In2GaAl3Sb6 (Pm), neutral O interstitial, 24-atom cell, from the pure elements by hybrid DFT (HSE06) (remark: doubtful: it includes the strain energy of another functional's geometry) => defect formation energy -1.89 eV
FeMn2Sr3O9 (P3m1, trigonal), neutral Sr vacancy (site 2 of 3), 45-atom cell, chemical potentials of the pure elements by DFT (r2SCAN) => defect formation energy 9.15 eV
PdBaP (P2_13, cubic), neutral Ba vacancy, 24-atom cell, chemical potentials of the pure elements by DFT (r2SCAN) => defect formation energy 3.14 eV
YGe2TaO8 (I-4m2, tetragonal), neutral O vacancy (site 1 of 2), 36-atom cell, chemical potentials of the pure elements by SevenNet-0 (machine-learned potential) => defect formation energy 3.24 eV
AlIn4N5 (Cm, monoclinic), neutral N vacancy (site 4 of 5), 30-atom cell, chemical potentials of the pure elements by DFT (r2SCAN) => defect formation energy 1.78 eV
PtV15 (Pm-3m, cubic), neutral vanadium vacancy (site 1 of 4), 32-atom host supercell, V-rich regime by PET-OMat-S (machine-learned potential) => defect formation energy 2.84 eV
Al3Ga2InAs6 (Pmm2, orthorhombic), neutral As vacancy (next to 2 Ga and 2 In), 24-atom cell, chemical potentials of the pure elements by SOGGA => defect formation energy 2.39 eV
wurtzite-stannite CdLi2GeS4, neutral Cd vacancy, 32-atom cell, chemical potentials of the pure elements by DFT (r2SCAN) => defect formation energy 4.69 eV
CuNiSr2 (R3m, rhombohedral), neutral Ni vacancy, 28-atom cell, chemical potentials of the pure elements by SevenNet-0 (machine-learned potential) => defect formation energy 0.36 eV
YSO (Cmce, orthorhombic), neutral S vacancy, 36-atom cell, chemical potentials of the pure elements by hybrid DFT (HSE06) => defect formation energy 0.10 eV
Zr2TaSe5Te (P1), neutral Se vacancy (site 4 of 5), 36-atom cell, from the pure elements by r2SCAN+rVV10 (remark: doubtful: it includes the strain energy of another functional's geometry) => defect formation energy 3.10 eV
GaPd3Pt12 (P4/mmm, tetragonal), neutral Pd-on-Pt antisite (site 4 of 5), 32-atom cell, chemical potentials of the pure elements by r2SCAN+SOC (remark: doubtful: it includes the strain energy of another functional's geometry) => defect formation energy -0.07 eV
Ag3PdSr2Sb4 (P-4m2, tetragonal), neutral Pd vacancy, 40-atom cell, chemical potentials of the pure elements by DFT (r2SCAN) => defect formation energy 0.99 eV
BaCuAsS4 (I-4), neutral As-on-Cu antisite, 28-atom cell, from the pure elements by hybrid DFT (HSE06) (remark: doubtful: it includes the strain energy of another functional's geometry) => defect formation energy 2.40 eV
NiRhBa2 (R3m, rhombohedral), neutral Ni-on-Rh antisite, 28-atom cell, chemical potentials of the pure elements by r2SCAN+rVV10 (remark: doubtful: it includes the strain energy of another functional's geometry) => defect formation energy 0.64 eV
Ir4YGe6 (I-42m, tetragonal), neutral Y self-interstitial, 33-atom cell, chemical potentials of the pure elements by BEEF-vdW (remark: doubtful: it includes the strain energy of another functional's geometry) => defect formation energy 1.34 eV